First-principles data

amorphous InGaZnO4 (a-InGaZnO4), H atom (neighbours Ga at 1.68 Å (which has 4 O), In at 2.05 Å (5 O); nearest O at 2.49 and 2.50 Å) at an O vacancy holding two H (charge +1; as two H on metals; the missing O was bonded to 2 In, 1 Ga and 1 Zn; nearest metals Ga at 2.1 Å, In at 2.2 Å, Zn at 2.3 Å, In at 2.5 Å and Zn at 3.2 Å); LAK on r²SCAN geometries (remark: a learned potential made the glass; the structure isn't a minimum in HSE06; this form is never the stable one in HSE06); A_iso(¹H): 3.8 MHz; A_min(¹H) (hyperfine principal value of smallest magnitude): 2.4 MHz; ¹H HFCC (intermediate-magnitude principal component): 2.5 MHz; principal ¹H hyperfine coupling constant of greatest magnitude: 6.4 MHz